Simulation summary

- triniobium aluminide (#223), freestanding [100]-oriented nanowire, 0.42 nm in diameter,, 4 atoms per repeat, as AlNb3, in a competing spin state with moments of up to 0.18 μB that sum to 0.05 μB: r2SCAN meta-GGA relative energy per 4-atom cell (above its nonmagnetic state) -0.001 eV